{"compound": "trigonal Ta3Se2S4", "space_group": "#156", "method": "r2SCAN+rVV10", "density ρ [g cm⁻³]": 7.25}